DFT results

The (010) surface plane of CaPb<sub>3</sub>Se<sub>4</sub> (Cmmm, no. 65) was studied in r²SCAN, where its surface energy equals 0.28 J/m². Within r²SCAN, the (10-10) surface of ThRhGa (P-62m) is found to have a surface energy of 1.47 J/m². The (10-11) surface of C14 TiZn2 (P63/mmc) was studied in r²SCAN, where its surface energy equals 1.82 J/m². Within r²SCAN, the (021) surface plane of Ni<sub>7</sub>Cu<sub>5</sub> (Pmm2, no. 25) is found to have a surface energy of 1.99 J/m². Within r²SCAN, the (010) surface plane of GaAlN<sub>2</sub> (Pmc2<sub>1</sub>, no. 26) is found to have a surface energy of 1.93 J/m². Within r²SCAN, the (211) surface plane of CsCl-type GdAl (Pm-3m, no. 221) is found to have a surface energy of 1.21 J/m². Within r2SCAN+U, the (101) surface of Li2NiF4 (Imma) (remark: may be polar) is found to have a surface energy of 1.00 J/m². Within r²SCAN, the (110) surface plane of Ca<sub>3</sub>MgSe<sub>4</sub> (P4/mmm, no. 123) is found to have a surface energy of 0.39 J/m². The (130) surface plane of Sr<sub>7</sub>Pb<sub>3</sub>N<sub>2</sub> (Pmna, no. 53) was studied in r²SCAN, where its surface energy equals 0.76 J/m². Within GGA-PBEsol, the (001) surface plane of Y<sub>3</sub>NiGe<sub>2</sub> (Pnma, no. 62) (ISPIN = 1) is found to have a surface energy of 1.33 J/m². Within r2SCAN+rVV10, the (110) surface plane of Cu<sub>2</sub>ZnSiTe<sub>2</sub>S<sub>2</sub> (C2, no. 5) is found to have a surface energy of 0.46 J/m². Within r2SCAN+rVV10, the (10-1) surface of Ba2Cu2ThSe5 (C2/m) is found to have a surface energy of 0.47 J/m². The (101) surface plane of SmPtGe (Pnma, no. 62) was studied in r²SCAN, where its surface energy equals 1.07 J/m². Within r²SCAN, the (100) surface plane of LiInSi<sub>2</sub>O<sub>6</sub> clinopyroxene is found to have a surface energy of 1.18 J/m². The (201) surface plane of infinite-layer NdNiO<sub>2</sub> was studied in r²SCAN, where its surface energy equals 1.28 J/m². The (10-13) surface plane of Au<sub>4</sub>InSb<sub>3</sub> (P-6m2, no. 187) was studied in r2SCAN+rVV10, where its surface energy equals 0.73 J/m².